## fluorinated wurtzite-phase ZnO(0001) precovered with 5.6 F atoms/nm² in bridging positions, where 5.5 O atoms/nm² have each been exchanged for 2 more F atoms, 1.08 nm² surface cell
r2SCAN+rVV10 results
remark: from a provisional projection; the polar slab has an unscreened field
mean F-Zn ICOHP (added F bonded to 4 Zn, with at least one of those over 0.6 Å above it): -0.88 eV
mean F-Zn bond order ICOBI (added F bonded to 4 Zn, with at least one of those over 0.6 Å above it): 0.09